Calculated properties

Task: estimate the r2SCAN+D3(BJ) result for monoclinic Zn4MgSeS2Te2 [Cm] (remark: doubtful: it includes the strain energy of another functional's geometry).
Answer: alloy formation enthalpy from the Cm parent compounds MgZn4Se3Te2 and MgZn4S3Te2 -5.918 meV/atom